Simulation summary

* SiO2(101) (α-cristobalite, 4.9 single silanols/nm²), band of the O-H stretch of weakly hydrogen-bonded OH bonded to Si (one mode per cell) at the reacting site after the step O-HfCl3* + H2Se → O-HfCl2(SeH)* + HCl (earlier: HfCl4 binds at O-H and loses Cl as HCl), 1.6 nm² surface cell: GGA-PBEsol (remark: not checked against measurements; the product may have lower forms) infrared intensity per cell for polarization perpendicular to the surface 260 km/mol
* pristine β-Si3N4(0001), band of the C-H stretch of CH3 bonded to N (the higher in wavenumber of 2 such; one mode per cell) at the reacting site after the step SiMe3(NMe2) → SiMe3* + NMe2*, 1.5 nm² surface cell: rev-vdW-DF2 (remark: not checked against measurements; the product may have lower forms) infrared intensity per cell for polarization perpendicular to the surface 0.0 km/mol
* 2×1 Si(001) surface (clean except at the reaction site), band of the bend of SiH bonded to three Si (2 modes per cell) at the reacting site before the step Cl* + H* → HCl(g) (at the two atoms of one dimer (Si-Cl and Si-H)), 2.4 nm² surface cell: r2SCAN+rVV10 (remark: not checked against measurements) infrared intensity per cell for polarization perpendicular to the surface 0.7 km/mol